[r²SCAN] Zr2Si contact on Si(111), with Sn segregated at the interface: specific interfacial energy = 0.77 J m⁻²
[r²SCAN] NiSi2 contact on Si(100), with O segregated at the interface: specific interfacial energy = -0.29 J m⁻²
[r²SCAN] WSi2 on Si(001), with segregated Ir: specific interfacial energy = 1.32 J m⁻²
[r²SCAN] Ta3B4 contact on 3C-SiC(100): specific interfacial energy = 1.61 J m⁻²
[r²SCAN] V3Si contact on CdSe(000-1): specific interfacial energy = 0.58 J m⁻²
[r²SCAN] Zr2Pd contact on Si(111): specific interfacial energy = -0.39 J m⁻²
[r²SCAN] ScNi on 6H-SiC(0001): specific interfacial energy = 1.07 J m⁻²
[r²SCAN] Rh3Te2 contact on ZnO(10-10): specific interfacial energy = 1.19 J m⁻²